Computed values

PET-OMat-S (machine-learned potential) predicts that BeCd₃STe₃ (R3m) (remark: without LO-TO splitting) has a highest-frequency Γ mode without LO–TO splitting of 457 cm^-1.

r²SCAN+D3(BJ) predicts that Ti₃S₂Se₄ (P3m1) (-1% biaxial strain in the (0001) plane) (remark: without LO-TO splitting) has a highest-frequency Γ mode without LO–TO splitting of 375 cm^-1.